Computed values

We ran DFT (r2SCAN) on amorphous Sc0.6Si0.4O1.03N0.44 on GaN (remark: a learned potential made the glass) and found that its dielectric layer mass density is 3.230 g/cm3 and its electronic dielectric constant of the gate insulator is 3.908.
When the 6H-SiC(0001)–TiP interface is calculated with DFT (r2SCAN), the energy per unit interface area is 2.27 J m⁻².
When the GaN(0001̄)–TiGe₂ interface is calculated with r2SCAN with HSE06 band edges (remark: this method failed its lab check), the n-type barrier height is 0.84 eV and the p-type barrier height is 2.32 eV.
We ran DFT (r2SCAN) on ZrIr2 on N-terminated diamond(001) and found that its energy per unit interface area is 3.26 J m⁻².
When the CuAu(101)–TiO2-ended BaTiO₃(001) interface is calculated with r2SCAN+rVV10 (remark: this method failed a lab check: a work of adhesion's change between two substrates), the reversible work per unit area to separate the interface into two free surfaces is 1.16 J m⁻², the interfacial work of adhesion (bounded above by 2γ of the metal) is 1.16 J m⁻² and the Young–Dupré contact angle is 100 deg.
When the SrTiO₃–BaTiO₃ heterointerface, (001) orientation, at the in-plane lattice constant of KTaO₃ is calculated with a dielectric-dependent hybrid with spin–orbit coupling (remark: this method failed a lab check: barrier for electrons), the E_c(BaTiO₃) - E_c(SrTiO₃) is -0.165 eV.
When the AlN(101̄0)–ScGa interface is calculated with DFT (r2SCAN), the energy per unit interface area is 1.24 J m⁻².
When Fd-3m YRh2(111) on P4/mcc NbTe4(111) is calculated with r2SCAN+rVV10, the work per unit area to separate the interface into two free surfaces is 2.56 J m⁻², the shortest interfacial contact distance is 2.57 Å and the contact potential difference is -2.06 eV.